Calculated properties

## gaseous Ga(NCO)2, name: bis(isocyanato)gallium
ωB97M-V//ωB97X-D3(BJ) results
gallium 4s content of the orbital containing the added electron in the relaxed negative ion: 48 %
gallium 4p content of the orbital containing the added electron in the relaxed negative ion: 17 %
nitrogen 2p content of the orbital containing the added electron in the relaxed negative ion: 16 %
oxygen 2p content of the orbital containing the added electron in the relaxed negative ion: 8 %
√⟨r²⟩ of the excess-electron orbital at the anion's equilibrium structure: 2.1 Å

## gaseous GaCl(NEtMe), name: chloro(ethylmethylamido)gallium
ωB97M-V//ωB97X-D3(BJ) results
gallium 4s content of the orbital containing the added electron in the relaxed negative ion: 43 %
gallium 4p content of the orbital containing the added electron in the relaxed negative ion: 24 %
chlorine 3p content of the orbital containing the added electron in the relaxed negative ion: 14 %
nitrogen 2p content of the orbital containing the added electron in the relaxed negative ion: 8 %
√⟨r²⟩ of the excess-electron orbital at the anion's equilibrium structure: 2.0 Å

## gaseous GaMe(OMe), name: methoxo(methyl)gallium
ωB97M-V//ωB97X-D3(BJ) results
gallium 4s content of the orbital containing the added electron in the relaxed negative ion: 32 %
gallium 4p content of the orbital containing the added electron in the relaxed negative ion: 28 %
carbon 2p content of the orbital containing the added electron in the relaxed negative ion: 18 %
oxygen 2p content of the orbital containing the added electron in the relaxed negative ion: 7 %
proportion of the added electron's orbital lying outside the occupied shells of the free atoms at the optimized anion geometry: 7 %
√⟨r²⟩ of the excess-electron orbital at the anion's equilibrium structure: 2.1 Å

## gaseous GaMe(OiPr), name: isopropoxo(methyl)gallium
ωB97M-V//ωB97X-D3(BJ) results
gallium 4s content of the orbital containing the added electron in the relaxed negative ion: 32 %
gallium 4p content of the orbital containing the added electron in the relaxed negative ion: 29 %
carbon 2p content of the orbital containing the added electron in the relaxed negative ion: 18 %
oxygen 2p content of the orbital containing the added electron in the relaxed negative ion: 6 %
hydrogen 1s content of the orbital containing the added electron in the relaxed negative ion: 4 %
proportion of the added electron's orbital lying outside the occupied shells of the free atoms at the optimized anion geometry: 7 %

## gaseous GaCl2(StBu), name: (tert-butanethiolato)dichlorogallium
ωB97M-V//ωB97X-D3(BJ) results
gallium 4s content of the orbital containing the added electron in the relaxed negative ion: 32 %
gallium 4p content of the orbital containing the added electron in the relaxed negative ion: 22 %
chlorine 3p content of the orbital containing the added electron in the relaxed negative ion: 19 %
sulfur 3p content of the orbital containing the added electron in the relaxed negative ion: 17 %
proportion of the added electron's orbital lying outside the occupied shells of the free atoms at the optimized anion geometry: 8 %
√⟨r²⟩ of the excess-electron orbital at the anion's equilibrium structure: 2.2 Å

## gaseous GaCl2(NMe2), name: dichloro(dimethylamido)gallium
ωB97M-V//ωB97X-D3(BJ) results
gallium 4s content of the orbital containing the added electron in the relaxed negative ion: 31 %
gallium 4p content of the orbital containing the added electron in the relaxed negative ion: 24 %
chlorine 3p content of the orbital containing the added electron in the relaxed negative ion: 18 %
nitrogen 2p content of the orbital containing the added electron in the relaxed negative ion: 14 %
proportion of the added electron's orbital lying outside the occupied shells of the free atoms at the optimized anion geometry: 7 %
√⟨r²⟩ of the excess-electron orbital at the anion's equilibrium structure: 2.1 Å